* BeAl2S4 (I-4), temperature: 600, bands: hse06, carriers: holes, doping: 19: strained cells' levels (r2SCAN, without spin-orbit coupling) holes' deformation potential 1.3 eV
* MgZnSi2As4 (I-4), temperature: 600, bands: hse06, carriers: holes, doping: 19: strained cells' levels (r2SCAN, without spin-orbit coupling) holes' deformation potential 1.7 eV
* ZnInAsSe (Pmn21), temperature: 600, bands: hse06, carriers: holes, doping: 19: strained cells' levels (r2SCAN, without spin-orbit coupling) holes' deformation potential 2.7 eV
* kesterite Ag2ZnGeS4 (I-4): strained cells' levels (r2SCAN, without spin-orbit coupling) holes' deformation potential 2.4 eV
* MgZnS2 (Pna21), temperature: 900, bands: hse06, carriers: holes, doping: 19: strained cells' levels (r2SCAN, without spin-orbit coupling) holes' deformation potential 2.0 eV
* Cu2InAlS4 (I-4): strained cells' levels (r2SCAN, without spin-orbit coupling) holes' deformation potential 0.9 eV
* AgCuZnSiTe4 (I-4): strained cells' levels (r2SCAN, without spin-orbit coupling) holes' deformation potential 2.5 eV
* Mg3HgTe4 (P-43m): strained cells' levels (r2SCAN, without spin-orbit coupling) holes' deformation potential 1.2 eV
* L-Mg2NF: strained cells' levels (r2SCAN, without spin-orbit coupling) holes' deformation potential 2.0 eV
* stannite Cu2CdSiTe4: strained cells' levels (r2SCAN, without spin-orbit coupling) holes' deformation potential 1.9 eV
* Mg3CdS4 (P-43m): strained cells' levels (r2SCAN, without spin-orbit coupling) holes' deformation potential 1.5 eV
* AgZn2InS4 (I-4), temperature: 900, bands: hse06, carriers: holes, doping: 19: strained cells' levels (r2SCAN, without spin-orbit coupling) holes' deformation potential 2.0 eV